Calculations on Ni$_{9}$PtFeCo in P4mm with PBEsol yield a N(E) within ~0.4 eV of E$_{F}$ of 1.258 states/eV per atom, a spin polarisation of the electronic states near the Fermi level of -62.05 % and a maximum local spin moment of 2.822 μ_B. With PBE+D3(BJ), we obtain for AlB$_{7}$N$_{6}$P$_{2}$ in Pm (at 1.5 GPa) a N(E) within ~0.4 eV of E$_{F}$ of 0.119 states/eV per atom. With vdW-DF-cx, we obtain for TaVN2 in P-6 (+1% biaxial strain in the (0001) plane) a N(E) within ~0.4 eV of E$_{F}$ of 0.236 states/eV per atom. With PBEsol, we obtain for VTaNb$_{2}$O$_{8}$ in Cmm2 (remark: not the ground state) a N(E) within ~0.4 eV of E$_{F}$ of 0.475 states/eV per atom, a spin polarisation of the electronic states near the Fermi level of 26.72 % and a maximum local spin moment of 1.550 μ_B. With r2SCAN, we obtain for NbSiC$_{2}$ in P3m1 (+2.4% uniaxial deformation along [0001], cell otherwise fixed) a N(E) within ~0.4 eV of E$_{F}$ of 0.208 states/eV per atom, a strain energy of 9.298 meV atom⁻¹ and a uniaxial stress (tension positive) of 10.21 GPa. Calculations on W2GeSi3 in Imma (at 6 GPa) with PBEsol yield a N(E) within ~0.4 eV of E$_{F}$ of 0.161 states/eV per atom. With r2SCAN, we obtain for TiVO4 in Pmmm (-1.5% biaxial strain in the (001) plane) a N(E) within ~0.4 eV of E$_{F}$ of 0.302 states/eV per atom, a spin polarisation of the electronic states near the Fermi level of 99.43 % and a maximum local spin moment of 1.115 μ_B. With BLYP, we obtain for CoIr$_{7}$Ti$_{4}$ in C2/m a N(E) within ~0.4 eV of E$_{F}$ of 1.235 states/eV per atom. Calculations on Mo$_{2}$WNbS$_{8}$ in Pmm2 (-3% equibiaxial strain in (010)) with LDA yield a N(E) within ~0.4 eV of E$_{F}$ of 0.242 states/eV per atom. With RPBE, we obtain for Au2CuSn3 in R-3c (remark: doubtful: the average over energy may be far from the value at the Fermi level itself, and can even change the other way) a N(E) within ~0.4 eV of E$_{F}$ of 0.349 states/eV per atom. Calculations on hcp Ni in P6$_{3}$/mmc (ferromagnetic (0001) planes stacked antiferromagnetically) with vdW-DF-cx (remark: doubtful) yield a N(E) within ~0.4 eV of E$_{F}$ of 2.299 states/eV per atom. With LDA, we obtain for Mo$_{4}$Ti$_{4}$C$_{5}$ in Cm (+2% equibiaxial strain in (010)) a N(E) within ~0.4 eV of E$_{F}$ of 0.540 states/eV per atom.